Calculated properties

PET-OMAD-S (machine-learned potential) gives the (11-20) surface of In2PSb (R-3m) (4.0 Å film) a surface formation energy of 0.49 J m⁻².
PBE+D3 gives the (010) surface of SnO2 (Pbca) (4.8 Å film) (remark: doubtful: it includes the strain energy of another functional's geometry) a surface formation energy of 1.24 J m⁻².
DFT-PBE predicts that the (0 0 1) surface plane of IrRu$_{2}$ (C2/m, #12) (film 6.2 angstroms in thickness) has a surface formation energy of 3.14 J m⁻².
revPBE predicts that the (0001) surface plane of hcp elemental gadolinium (film 8.7 angstroms in thickness) (remark: doubtful: it includes the strain energy of another functional's geometry) has a surface formation energy of 0.82 J m⁻².
DFT-PBE gives the (1 1 0) surface plane of WIrO$_{5}$ (Amm2, #38) (film 5.5 angstroms in thickness) a surface formation energy of 0.69 J m⁻².
DFT-PBE gives the (0 1 0) surface plane of Al$_{3}$CuCoRu (Amm2, #38) (film 6.2 angstroms in thickness) a surface formation energy of 1.74 J m⁻².
DFT-r2SCAN predicts that the (0 0 1) surface plane of vaesite (nickel disulphide) (film 11.0 angstroms in thickness) (remark: doubtful: it includes the strain energy of another functional's geometry) has a surface formation energy of 0.16 J m⁻².
MACE-MPA-0 (machine-learned potential) predicts that the (0 1 0) surface plane of cotunnite-type calcium dihydride (film 5.3 angstroms in thickness) has a surface formation energy of 0.78 J m⁻².
DFT-PBEsol gives the (0 1 0) surface plane of Sr$_{2}$CuO$_{3}$ (distrontium copper trioxide) (Immm, #71) (film 8.0 angstroms in thickness) a surface formation energy of 1.21 J m⁻².
MACE-MPA-0 (machine-learned potential) gives the (1 1 1) surface plane of L12 Al$_{3}$Li (film 9.3 angstroms in thickness) a surface formation energy of 0.62 J m⁻².
DFT-PBEsol gives the (0 1 0) surface plane of ordered TiSi$_{0.5}$Ge$_{0.5}$ (C2/m, #12) (film 5.5 angstroms in thickness) a surface formation energy of 1.83 J m⁻².
DFT-r2SCAN gives the (0 0 1) surface plane of rutile hafnium(IV) oxide (P4$_{2}$/mnm, #136) (film 4.8 angstroms in thickness) (remark: doubtful: it includes the strain energy of another functional's geometry) a surface formation energy of 2.59 J m⁻².
DFT-r2SCAN predicts that the (10-10) surface plane of Sn$_{2}$CuCo (P-3m1, #164) (film 6.9 angstroms in thickness) has a surface formation energy of 1.12 J m⁻².
DFT-PBEsol gives the (1 1 0) surface plane of Pb$_{4}$InTe$_{5}$ (I4/mmm, #139) (film 9.6 angstroms in thickness) a surface formation energy of 0.27 J m⁻².
DFT-r2SCAN predicts that the (0 0 1) surface plane of NaSb (P2$_{1}$/c, #14) (film 5.5 angstroms in thickness) has a surface formation energy of 0.22 J m⁻².
DFT-PBEsol gives the (0001) surface plane of Cd$_{3}$Sc (P6$_{3}$/mmc, #194) (film 9.6 angstroms in thickness) a surface formation energy of 0.96 J m⁻².
rev-vdW-DF2 gives the (1 0 0) surface plane of NbAs (niobium monoarsenide) (I4$_{1}$md, #109) (film 8.6 angstroms in thickness) (remark: doubtful: it includes the strain energy of another functional's geometry) a surface formation energy of 2.49 J m⁻².
MEAM (force field) gives the (1 0 0) surface plane of CuCo$_{2}$ (I4/mmm, #139) (film 5.1 angstroms in thickness) a surface formation energy of 2.04 J m⁻².
DFT-r2SCAN gives the (11-20) surface plane of Nb$_{2}$TaN$_{3}$ (P-6m2, #187) (film 5.9 angstroms in thickness) a surface formation energy of 3.21 J m⁻².
DFT-PBEsol gives the (0 1 0) surface plane of demicheleite-(I) (bismuth thioiodide) (Pnma, #62) (film 4.2 angstroms in thickness) a surface formation energy of 0.22 J m⁻².
rSCAN predicts that the (11-20) surface of FeNiAs4 (R-3m) (4.1 Å film) (remark: doubtful: it includes the strain energy of another functional's geometry) has a surface formation energy of 0.50 J m⁻².
DFT-PBE gives the (1 1 0) surface plane of MgCO$_{3}$ (magnesium carbonate) (Pnma, #62) (film 4.7 angstroms in thickness) a surface formation energy of 0.49 J m⁻².
DFT-PBE gives the (0 1 0) surface plane of ZrSi$_{3}$O$_{8}$ (Cmmm, #65) (film 9.5 angstroms in thickness) (remark: doubtful: it includes the strain energy of another functional's geometry) a surface formation energy of 0.95 J m⁻².
When the (110) surface of GaAs (F-43m) is measured, the surface energy is 0.73 J/m² (single crystal, (110) face, indentation bend fracture). DFT (LDA) gives the (110) surface of zinc-blende GaAs (F-43m) (10.0 Å film) a surface formation energy of 0.82 J m⁻².